{"formula": "BeMg3S4", "sg": "I-42m", "case": "on the lattice of BeCd3S4", "xc": "HSE06", "mean electron effective mass [m_e]": 0.26}
{"formula": "Se2S", "sg": "P21", "case": "under biaxial strain of -2.4% in the (001) plane", "xc": "r2SCAN+D3(BJ)", "remark": "doubtful: it relaxed to a cell whose proportions differ from the given one's by over 8%", "mean electron effective mass [m_e]": 0.41}
{"formula": "C4H6N2S3", "sg": "P21/c", "xc": "mBEEF", "remark": "doubtful", "mean electron effective mass [m_e]": 3.28}
{"formula": "ordered Cs0.5Rb1.5PdH4", "sg": "P-4", "xc": "HLE17", "mean electron effective mass [m_e]": 1.17}
{"formula": "rhombohedral Lu6MoO12", "case": "uniaxial strain ε = -3% along [0001]", "xc": "PBEsol", "remark": "doubtful", "mean electron effective mass [m_e]": 3.73}
{"formula": "LiCd2InSe4", "sg": "I-42m", "case": "(001)-plane biaxial strain: +3%, cell clamped out of plane", "xc": "PBEsol", "mean electron effective mass [m_e]": 0.12}
{"formula": "Li2GeTe3", "sg": "Cc", "xc": "WC", "mean electron effective mass [m_e]": 0.51}
{"formula": "KNiO6I", "sg": "P312", "xc": "mTASK", "remark": "doubtful", "mean electron effective mass [m_e]": 3.49}
{"formula": "TlInF6", "sg": "R-3", "case": "keeping the TlGaF6 lattice", "xc": "PBEsol", "mean electron effective mass [m_e]": 0.49}
{"formula": "ScSbSe3", "case": "2D sheet, strained -0.8% along both in-plane axes", "xc": "LAK", "mean electron effective mass [m_e]": 0.46}
{"formula": "MgBe3Se4", "sg": "P-43m", "case": "+1.5% biaxial strain in the (001) plane", "xc": "TASK", "mean electron effective mass [m_e]": 0.41}
{"formula": "HfW2Se8", "sg": "P-3m1", "xc": "r2SCAN+D3(BJ)", "remark": "doubtful", "mean electron effective mass [m_e]": 0.73}
{"formula": "GaBN2", "sg": "P-4m2", "xc": "TASK", "mean electron effective mass [m_e]": 0.44}
{"formula": "Cs3Cl2Br", "sg": "P-6m2", "case": "uniaxially strained by +1.6% along [0001], zero transverse strain", "xc": "PBEsol", "mean electron effective mass [m_e]": 0.40}
{"formula": "GaAl5P4As2", "sg": "Cm", "case": "under biaxial strain of -1% in the (001) plane", "xc": "r2SCAN+rVV10", "mean electron effective mass [m_e]": 0.40}
{"formula": "dimorphite (As4S3)", "sg": "Pnma", "case": "at 1.5 GPa", "xc": "r2SCAN+D3(BJ)", "mean electron effective mass [m_e]": 0.92}